Compound; Space group; Method; Shear modulus μ [GPa]; Tensile modulus [GPa]; Lateral contraction ratio ν; D_calc [g/cc]; K [GPa]; Universal elastic anisotropy (AU)
TaPdTe5; Cmcm; r2SCAN+rVV10; 17.5; 44.9; 0.28; 7.81; 28.6; 6.2
BaPt2ZnSn; I-4m2; r2SCAN; 20.5; 57.0; 0.39; 10.4; 85.9; 1.2